Computed values

crystal & system & theory & remark & result \\
\hline
initially bare Si(100), with buckled dimers (p(2×2)), then modified (added Cl: 6.8 per nm²) & recoil ejection of SiCl from the surface, kick along the outward normal to the group SiCl as a whole, which has 3 Si-Si bonds to the surface and whose Si lies 1.94 Å below the highest atom, 1.18 nm² cell at 0 K & HSE06 on r2SCAN geometries & the same calculation in r2SCAN missed its lab check on differences between elements' cohesive energies & energy required to fully detach neutral SiCl without re-optimisation of either fragment 6.27 eV \\
Si0.5Ge0.5(100)-(2×1), with one H on each dimer atom & recoil ejection of GeH from the surface, kick along the outward normal to the group GeH as a whole, which has 2 Ge-Ge and 1 Ge-Si bonds to the surface and whose Ge lies 1.45 Å below the highest atom, 1.22 nm² cell at 0 K & PBEsol on r2SCAN geometries & not checked against measurements & energy required to fully detach neutral GeH without re-optimisation of either fragment 6.09 eV \\